tetragonal SrC2 (I4/mmm); r2SCAN meta-GGA (remark: doubtful: it includes the strain energy of another functional's geometry); energy relative to the P-1 (form 1) phase: -0.600 meV atom⁻¹
orthorhombic Zr2PdSi2 (Immm); SOGGA; density of states within about 0.2 eV of the Fermi energy: 0.610 states/eV per atom; energy relative to the C2/m phase: 5.81 meV atom⁻¹
monoclinic Mg2HgZnTe4 (Cm); DFT-LDA; calculated band-gap energy: 0.82 eV
YPd5Al4 (P4/mmm); PET-OMat-S (machine-learned potential); Hill shear modulus: 43.12 GPa; modulus of elasticity (Hill average): 116.3 GPa; elastic tensor component C11: 152.0 GPa; elastic tensor component C12: 113.0 GPa; elastic tensor component C13: 107.7 GPa; elastic tensor component C33: 192.1 GPa
orthorhombic La2NiZn3 (Pmm2); optB86b-vdW+U+SOC; density of states within about 0.2 eV of the Fermi energy: 0.820 states/eV per atom
orthorhombic Zn2Cd2SSe2Te (Amm2); PET-OMat-S (machine-learned potential); average volume per atom: 27.2 A^3/atom
SnGeSeTe (R3m); rVV10; elastic tensor component C13: 23.24 GPa; elastic tensor component C33: 38.07 GPa; elastic tensor component C44: 14.84 GPa; Voigt-Reuss-Hill Poisson ratio ν_VRH: 0.299; longitudinal sound velocity v_l (polycrystalline): 3.142 km/s; transverse sound velocity v_t of the polycrystalline aggregate: 1.682 km/s
monoclinic Se (C2/c); SOGGA; electron effective mass m*: 0.23 m_0